Computed values

At the r²SCAN-D4//ωB97X-D3(BJ) level, the gas-phase dissociation Fe(CO)2(NO)2 → Fe(CO)2(NO) + NO (remark: not checked against measurements) shows a bond dissociation energy at 0 K of 2.56 eV.
According to RPBE//rev-vdW-DF2, NH2NH on the (110) surface of molybdenum precovered with 8.9 chlorine atoms per nm² (1.12 nm² cell) (remark: the same calculation in rev-vdW-DF2 missed its lab check on clean surfaces; the layer rearranges into a higher form than its reference, and a lower one may exist) has a formation energy (against NH3(g) and H2(g)) of 2.53 eV and a change in adsorption energy from the clean surface (positive if weaker) of 1.97 eV.
At the DFT (PBEsol) level, C at the Σ13 (431)[-111] symmetric tilt grain boundary in fcc Cu (one solute atom per 0.98 nm²) (remark: the same calculation in r2SCAN missed its lab check) shows a segregation energy from an interstitial site in bulk Cu (negative if bound) (most stable site) of -0.87 eV.
At the DFT (PBEsol) level, layered hexagonal (held flat) Al0.75Sc0.25N with La on 4.17% of the cation sites (stress-free, one quasi-random Al34Sc12La2N48 cell) (remark: not checked against measurements) shows a lattice constant a of 3.449 Å and a lattice constant c of 4.308 Å.
According to RPA@PBEsol//r²SCAN+rVV10, single O atom adsorbed on an a-SiO2 slab bearing 4.1 OH per square nanometre (coverage 0.69 per nm²) (remark: not checked against measurements; distant slab atoms move, so it may depend on the cell's size; one small patch, and a learned potential made the glass; the surface is metastable, as it has a lower form; a bond of the surface opens) has an adsorption energy (negative if bound) of -1.50 eV.
According to PBEsol on HSE06 geometries, a silicon self-interstitial in diamond cubic elemental silicon in Fd-3m (charge -1, spin 1/2, about C2v symmetry, nucleus: Si with 4 Si at 2.36 Å, 5.37 Å from the atom with the most spin, mean of 4 alike) (remark: probably depends on the cell's size; sensitive to the k-mesh; the isotropic part lacks core polarization) has an isotropic ²⁹Si hyperfine coupling a of -8.50 MHz and an axial ²⁹Si hyperfine coupling b (A∥ = a + 2b) of -0.15 MHz.
According to ωB97M-V//ωB97X-D3(BJ), gaseous SbCl2(OEt) (name: dichloro(ethoxo)antimony) has a Sb 5p share of the extra electron's orbital in the relaxed anion of 78 %, a Cl 3p share of the extra electron's orbital in the relaxed anion of 16 % and a root-mean-square radius of the extra electron's orbital in the relaxed anion of 1.9 Å.
According to RPBE//rev-vdW-DF2, the reaction RuOF4(g) + (CH3)2NNH2(g) → Ru(s) + CF2O(g) + HCN(g) + 5/2 H2(g) + 1/2 N2(g) + 2 HF(g) (remark: this method missed its lab check, putting depositions too far uphill) has an electronic reaction energy of -1.50 eV, a reaction free energy with each gas at 1 bar (200 °C) of -5.41 eV, a reaction free energy with each gas at 1 bar (300 °C) of -6.08 eV and a reaction free energy with each gas at 1 bar (400 °C) of -6.76 eV.
At the r2SCAN meta-GGA level, an O vacancy holding one H (charge 0; as H on metal; the missing O was bonded to 2 In, 1 Ga and 1 Zn; nearest metals Zn at 2.0 Å, Ga at 2.2 Å, In at 2.6 Å, In at 2.9 Å and Ga at 3.2 Å) in InGaZnO4 (amorphous, low density, 4.75 g/cm³) (remark: not checked against measurements; a learned potential made the glass; this form is never the stable one in HSE06) shows a standard deviation of the whole ESR pattern from In, Ga and H hyperfine splittings of 715.4 mT, a standard deviation of the whole ESR pattern from In, Ga and H hyperfine splittings (without the nucleus that adds most) of 36.2 mT and a participation ratio of the spin (as a share of a cell of about 170 atoms) of 0.021.
According to rev-vdW-DF2//r²SCAN+rVV10, the reaction HfCl4 → HfCl3* + Cl* at a full inhibitor layer of ethanol (bound by EtOH → C2H5O* + ½ H2; 5.4 per nm²) on clean Co(0001) (1.47 nm² cell) (remark: not checked against measurements; the inhibitors move aside, over an unknown barrier) has a reaction energy (from the separated reactants to the adsorbed products) of -0.48 eV.
At the PBEsol on r²SCAN geometries level, a-SiO2 (1 OH : 6 Si) with a single La interstitial (charge +2, Fermi level at mid-gap, mean over cells' lowest sites) (remark: not checked against measurements; the glass is a bond-switching model; charge or spin leaves the guest in some cells) shows a solution energy (against bulk La) of -0.84 eV and a solution energy (against a free La atom) of -5.59 eV.
According to DD-r²SCAN, phosphorus at the oxygen position in rock-salt magnesium monoxide (net spin 1 μB at charge +2 and 2 μB at charge +1) (remark: one charge is never the lowest (negative U); a lower electronic state was found; such values missed their lab check) has a vertical emission energy if radiative (electron capture at charge +2) of 2.30 eV, a vertical photoionization energy (electron release from charge +1) of 7.82 eV, a vertical emission energy if radiative (hole capture at charge +1) of 0.80 eV and a vertical photoionization energy (hole release from charge +2) of 6.33 eV.